formula	case	theory	remark	result
an adatom of O on free-standing monolayer 1T-ZrSe2	-	rev-vdW-DF2	the same atoms are lower as another defect; a lower state was found; not checked against measurements	binding energy of the free neutral atom to the sheet (positive if bound) 2.26 eV
bare Mo(110)	reaction MoO2(acac)2 → C10H13MoO6* + H* (by C-H scission; MoO2(acac)2 = bis(acetylacetonato)dioxomolybdenum) at a full inhibitor layer of butanethiol (bound by BuSH → C4H9S* + ½ H2; 5.9 per nm²), 1.54 nm² cell, gas at 10 Pa	transition-state theory on r2SCAN+rVV10	not checked against measurements; from a constrained structure, not a true saddle; the final products' energy is unknown; the inhibitors move aside, over an unknown barrier; with estimated vibrations	log10(net TOF / s⁻¹) at 150 °C, without competing reactions -52.3; log10(net TOF / s⁻¹) at 250 °C, without competing reactions -43.3; log10(net TOF / s⁻¹) at 350 °C, without competing reactions -37.2
cyclo[CH(SiH)CHCHCHCH](ads) → cyclo[CH(Si)CHCHCHCH](ads) + H(ads) over Si-terminated TaSi2 (10-12)	-	harmonic transition-state theory on rev-vdW-DF2	this method missed its lab check on barriers	lg(k_fwd/s⁻¹) at 200 °C 13.0; lg(k_fwd/s⁻¹) at 300 °C 13.0; lg(k_fwd/s⁻¹) at 400 °C 13.1; log10 of the reverse reaction rate per site in s⁻¹ at unit coverages and 300 °C 11.0
Hacac adsorbed on Al-terminated RuAl(100)	Hacac: acetylacetone (enol)	RPBE//rev-vdW-DF2	the same calculation in rev-vdW-DF2 missed its lab check; some starts fell apart, so it may be short-lived	adsorption energy E_ads (negative = bound) -1.34 eV; E_form (ref. CH4(g), H2O(g), H2(g)) 4.78 eV
surface-hydroxylated m-ZrO2(-111) (4.5 OH_br/nm²)	surface O atom (bonded to Zr, and to Zr of the adsorbate; accepting an H bond from O; 0.4 Å above the adsorbate-free surface's top heavy atom) beside the adsorbed product of the step O-H* + Zr(NMe2)4 → O-Zr(NMe2)3* + HNMe2, 0.75 nm⁻² coverage	r2SCAN on r2SCAN+rVV10 geometries	the product may have lower forms	ground-state Bader charge of O -1.24 e; net Bader charge of the core-ionized oxygen atom, core-hole charge included -0.77 e
a single Co adatom at a B step (with a triangular microfacet) of Cu(111)	-	PBEsol	the same calculation in r2SCAN+rVV10 missed its lab check on metal adatoms	adatom binding energy at the foot of the step, relative to the free atom (negative if bound) -4.181 eV
gas-phase reaction e + MnH(CO) → CO⁺ + MnH + 2e	-	CCSD(T)//ωB97X-D3(BJ)	not checked against measurements; spin-contaminated; a ground state's spin is unsure	thermochemical threshold at 0 K 14.48 eV
amorphous InGaZnO_x (In/Ga/Zn molar ratio 5/1/3)	In atom (bonded to 5 O; to 6 O without the defect; 3.94 Å from the defect) at interstitial H (charge +1; as a hydroxyl; nearest metals Ga at 2.4 Å, Zn at 2.5 Å, Zn at 2.6 Å, Zn at 3.1 Å and Ga at 3.2 Å)	r²SCAN	not checked against measurements; a learned potential made the glass; includes a lasting rearrangement of the glass; without the cell's charged background, about 0.2 eV higher per unit of positive charge; with the core hole its sign may differ	initial-state contribution to the In 1s binding energy shift from the average over In atoms in the defect-free film 0.30 eV; initial-state indium 1s core-electron binding energy minus that of the same atom without the defect 0.15 eV
gaseous GeH3(NMe2)	name: (dimethylamino)germane	binary-encounter-Bethe (BEB) theory on Hartree-Fock orbitals with an ωB97M-V threshold	not checked against measurements	total electron impact ionisation cross-section at 10 eV 0.297 Å²; total electron impact ionisation cross-section at 12 eV 0.646 Å²; total electron impact ionisation cross-section at 15 eV 1.79 Å²; total electron impact ionisation cross-section at 20 eV 4.49 Å²; total electron impact ionisation cross-section at 30 eV 8.55 Å²; total electron impact ionisation cross-section at 50 eV 11.7 Å²
loss of one H atom from a ligand of adsorbed Ru(acac)2 yielding Ru(CH3C(O)CHC(CH2)O)(acac)* and H* on Ru(10-11)	acac: acetylacetonate	RPBE//rev-vdW-DF2	-	activation energy from the adsorbed reactant 0.41 eV
bare TiN(100)	N atom (bonded to 2 C and Si, and to Ti of the surface) of intact adsorbed trimethyl(pyrrolidino)silane, coverage 0.86 per nm²	r2SCAN ΔSCF on r2SCAN+rVV10 geometries	not checked against measurements; the hole is probably overscreened in this small cell	core-level N 1s binding-energy shift (relative to N bonded to 2 C and Si in gaseous SiMe3(NC4H8), after adding the adsorbate-free surface's work function) -0.31 eV; final-state (screening) part of the N 1s shift (relative to N bonded to 2 C and Si in gaseous SiMe3(NC4H8), after adding the adsorbate-free surface's work function) -1.86 eV
gas-phase dissociative electron attachment e⁻ + Mo(O)MeCl → MoOCl⁻ + CH3	-	CCSD(T)//ωB97X-D3(BJ)	not checked against measurements; some of this molecule's thresholds have a large triples correction; a ground state's spin is unsure	thermochemical threshold at 0 K 1.25 eV